Computed values

## (10-10)-oriented wurtzite AlN surface (P6₃mc), 5.4 Å thick layer
HSE06@PBE results
CBM depth below vacuum: 2.82 eV
lab value: AlN (P63mc): electron affinity = 1.9 eV

## rhombohedral MoS₂, two-dimensional structure, 1L
HSE06@PBE results
remark: doubtful: the step to a band edge, which was taken from another method's bands, may not hold here
CBM depth below vacuum: 3.66 eV
lab value: MoS2 (P63/mmc): electron affinity = 4 eV